formula, space group, case, functional, remark, result
h-BN, P63/mmc, "C on B's site next to a vacancy of N, at the measured lattice, charge -1, spin 1/2, about C1 symmetry, nucleus: N with 3 B at 1.42 to 1.63 Å, part of the defect, 2.8 Å from the atom with the most spin", r2SCAN on HSE06 geometries, this charge is never the stable one; in a test radical the isotropic part was over 25% off the all-electron value, isotropic ¹⁴N hfcc 0.30 MHz; ¹⁴N anisotropic hyperfine constant b (A∥ = a + 2b) 0.40 MHz
AlN, -, "Ge_Al-Li_Al, charge 0, spin 1/2, about Cs symmetry, nucleus: N with 3 Al at 1.89 Å and 1 Li at 2.33 Å, with the most spin", r2SCAN on HSE06 geometries, in a test radical the isotropic part was over 25% off the all-electron value, isotropic ¹⁴N hfcc 40.9 MHz; ¹⁴N anisotropic hyperfine constant b (A∥ = a + 2b) 32.8 MHz
GaN, -, "Fe_Ga-Nᵢ, charge -1, spin 3/2, about Cs symmetry, nucleus: N with 1 N at 1.39 Å, 2 Ga at 1.86 to 2.03 Å and 1 Fe at 1.91 Å, part of the defect, 1.91 Å from the atom with the most spin, mean of 2 alike", HSE06 hybrid DFT, -, isotropic ¹⁴N hfcc 0.23 MHz; ¹⁴N anisotropic hyperfine constant b (A∥ = a + 2b) -3.00 MHz; ¹⁴N quadrupole coupling constant e²qQ/h -3.68 MHz; η 0.73; Voronoi atomic spin population ρ -0.137 electrons; PAW-sphere s spin population of the atom -0.002 electrons
theta-Al₂O₃, -, "N_O-V_Al, charge 0, spin 1, on the Al site with 4 O at a mean 1.77 Å and the O site with 3 Al at a mean 1.83 Å, about Cs symmetry, nucleus: N with 1 O at 1.27 Å and 1 Al at 2.30 Å, part of the defect and with the most spin", HSE06 hybrid DFT, -, isotropic ¹⁴N hfcc 32.8 MHz; ¹⁴N anisotropic hyperfine constant b (A∥ = a + 2b) -20.9 MHz; ¹⁴N quadrupole coupling constant e²qQ/h 2.19 MHz; η 0.16; Voronoi atomic spin population ρ 1.407 electrons; PAW-sphere s spin population of the atom 0.040 electrons